DFT results

* Y2BiSbO7 in Imma, +1.8% shear strain between [001] and [010]: PBE mean distance to the closest neighbouring atom 2.132 Å, shortest Sb nearest-neighbour distance 1.993 Å, maximum first-shell Sb–neighbour separation r_max 2.006 Å
* monoclinic In₂B₄N₃P₃ in Cm, constrained to the Ga₂B₄N₃P₃ lattice: PBEsol mean distance to the closest neighbouring atom 1.748 Å, mean first-shell distance at the In site 2.056 Å
* KNbO3 in Amm2, +1.5% shear strain between [001] and [010]: PBE mean distance to the closest neighbouring atom 2.075 Å, shortest K nearest-neighbour distance 2.762 Å, maximum first-shell K–neighbour separation r_max 3.061 Å
* orthorhombic AlSc₂N₃ in Immm, under +6.75% shear between [001] and [100]: PBEsol mean distance to the closest neighbouring atom 2.047 Å, shortest Sc nearest-neighbour distance 2.098 Å, maximum first-shell Sc–neighbour separation r_max 2.290 Å
* trigonal Cd₂CaP₂ in P3̄m1, (0001) biaxial strain, ε_∥ = +2%, ε_⊥ = 0: PBEsol mean distance to the closest neighbouring atom 2.713 Å, shortest Ca nearest-neighbour distance 3.007 Å, maximum first-shell Ca–neighbour separation r_max 3.007 Å
* tetragonal Al₂CuCo in P4/mmm, +1.5% [100] uniaxial strain, lateral dimensions fixed: PBE mean distance to the closest neighbouring atom 2.517 Å, shortest Al nearest-neighbour distance 2.488 Å, maximum first-shell Al–neighbour separation r_max 3.186 Å
* InGaAl2N4 in Pm, +4.5% shear strain between [001] and [010]: PBE mean distance to the closest neighbouring atom 1.936 Å, shortest Al nearest-neighbour distance 1.854 Å, maximum first-shell Al–neighbour separation r_max 1.975 Å
* monoclinic PtSnS₂Te₂ in P2/m, (001) biaxial strain, ε_∥ = +1.5%, ε_⊥ = 0: PBEsol mean distance to the closest neighbouring atom 2.539 Å, shortest S nearest-neighbour distance 2.394 Å, maximum first-shell S–neighbour separation r_max 2.672 Å
* tetragonal Al₂LuLaO₆ in I4̄2m, (001) biaxial strain, ε_∥ = +3%, ε_⊥ = 0: r2SCAN mean distance to the closest neighbouring atom 2.019 Å, shortest La nearest-neighbour distance 2.498 Å, maximum first-shell La–neighbour separation r_max 2.926 Å
* rhombohedral GaSc₂Y₂N₅ in R3m, constrained to the Y₂Sc₂InN₅ lattice: PBE mean distance to the closest neighbouring atom 2.337 Å, mean Ga-site bond distance (CN = 6) 2.285 Å
* trigonal Ga₃In₂AlAs₆ in P31m, under +1.5% shear between [112̄0] and [0001]: PBEsol mean distance to the closest neighbouring atom 2.476 Å, shortest Ga nearest-neighbour distance 2.458 Å, maximum first-shell Ga–neighbour separation r_max 2.497 Å
* cuprite dicopper oxide, under +6.75% shear between [001] and [110]: PBEsol mean distance to the closest neighbouring atom 1.830 Å, shortest Cu nearest-neighbour distance 1.828 Å, maximum first-shell Cu–neighbour separation r_max 1.835 Å
* tetragonal ZnCdMg₂O₄ in P4mm, +1.6% [110] uniaxial strain, lateral dimensions fixed: PBEsol mean distance to the closest neighbouring atom 2.096 Å, shortest O nearest-neighbour distance 2.035 Å, maximum first-shell O–neighbour separation r_max 2.395 Å
* tetragonal NiCoCaP₂ in I4̄m2, constrained to the CaCoNiAs₂ lattice: PBEsol mean distance to the closest neighbouring atom 2.441 Å, mean P-site bond distance (CN = 4) 2.259 Å
* monoclinic GaSc₂N₃ in Pm, constrained to the In₂GaN₃ lattice: PBEsol mean distance to the closest neighbouring atom 2.057 Å, mean Sc-site bond distance (CN = 4) 2.117 Å
* PbSnSSe in R3m, +1.6% biaxial strain in the (0001) plane, other dimensions held: PBEsol mean distance to the closest neighbouring atom 2.957 Å, shortest Se nearest-neighbour distance 3.000 Å, maximum first-shell Se–neighbour separation r_max 3.066 Å
* gallium(II) telluride (GaTe), 2D sheet, constrained to the GaSe lattice: r2SCAN mean distance to the closest neighbouring atom 2.502 Å, thickness between the outermost atoms 5.212 Å, mean Te-site bond distance (CN = 3) 2.586 Å
* ZrTaC2 in R-3m, +2.4% shear strain between [0001] and [1-100]: PBE mean distance to the closest neighbouring atom 2.247 Å, shortest Zr nearest-neighbour distance 2.302 Å, maximum first-shell Zr–neighbour separation r_max 2.345 Å
* FeRhNi2 in F-43m, on the lattice of FeCoNi2: PBEsol mean distance to the closest neighbouring atom 2.403 Å, mean Rh-site bond distance (CN = 8) 2.403 Å
* trigonal Ga₄TeSe₂S in P3m1, (0001) biaxial strain, ε_∥ = -3.6%, ε_⊥ = 0: PBE+D3(BJ) mean distance to the closest neighbouring atom 2.434 Å, shortest S nearest-neighbour distance 2.365 Å, maximum first-shell S–neighbour separation r_max 2.365 Å
* wurtzite zinc(II) sulfide, +2.25% [0001] uniaxial strain, lateral dimensions fixed: PBEsol mean distance to the closest neighbouring atom 2.334 Å, shortest Zn nearest-neighbour distance 2.334 Å, maximum first-shell Zn–neighbour separation r_max 2.353 Å
* Pt3Zn3Ga2 in Pm, on the lattice of Pt3Hg3Ga2: PBE mean distance to the closest neighbouring atom 2.544 Å, mean first-shell distance at the Zn site 2.782 Å
* trigonal SnSi₁₁ in P3m1, (0001) biaxial strain, ε_∥ = -2.25%, ε_⊥ = 0: r2SCAN mean distance to the closest neighbouring atom 2.343 Å, shortest Si nearest-neighbour distance 2.325 Å, maximum first-shell Si–neighbour separation r_max 2.565 Å
* AgCuCr2O4 in C2/m, +6.75% shear strain between [100] and [010]: PBEsol mean distance to the closest neighbouring atom 1.941 Å, shortest O nearest-neighbour distance 1.892 Å, maximum first-shell O–neighbour separation r_max 2.035 Å
* CdMnTe2 in P-3m1, -3% uniaxial strain along [0001], other dimensions held: LDA mean distance to the closest neighbouring atom 2.805 Å, shortest Te nearest-neighbour distance 2.753 Å, maximum first-shell Te–neighbour separation r_max 2.962 Å
* tetragonal ZrNbBa₂O₆ in P4/mmm, under +6.75% shear between [110] and [001]: PBE mean distance to the closest neighbouring atom 2.233 Å, shortest O nearest-neighbour distance 2.044 Å, maximum first-shell O–neighbour separation r_max 2.148 Å
* trigonal Bi₃Al₂Ga in P3m1, constrained to the GaAl₂Sb₃ lattice: PBEsol mean distance to the closest neighbouring atom 2.661 Å, mean Bi-site bond distance (CN = 4) 2.663 Å
* Zn5S4Se in I-4m2, +2.4% biaxial strain in the (001) plane, other dimensions held: r2SCAN mean distance to the closest neighbouring atom 2.387 Å, shortest Se nearest-neighbour distance 2.463 Å, maximum first-shell Se–neighbour separation r_max 2.463 Å
* tetragonal lead zirconium oxide (PbZrO₃) in P4mm, constrained to the PbVO₃ lattice: rev-vdW-DF2 mean distance to the closest neighbouring atom 2.077 Å, mean first-shell distance at the Zr site 1.950 Å
* rhombohedral Al₂BiLaO₆ in R32, (0001) biaxial strain, ε_∥ = +2%, ε_⊥ = 0: r2SCAN mean distance to the closest neighbouring atom 2.040 Å, shortest Bi nearest-neighbour distance 2.425 Å, maximum first-shell Bi–neighbour separation r_max 2.425 Å
* trigonal Al₂B₂N₃As in P3m1, constrained to the Al₂B₂N₃P lattice: PBEsol mean distance to the closest neighbouring atom 1.695 Å, mean As-site bond distance (CN = 3) 1.959 Å
* rhombohedral BiSbTe₃ in R3m, under +1.5% shear between [112̄0] and [11̄00]: PBE+D3(BJ) mean distance to the closest neighbouring atom 3.055 Å, shortest Bi nearest-neighbour distance 3.057 Å, maximum first-shell Bi–neighbour separation r_max 3.240 Å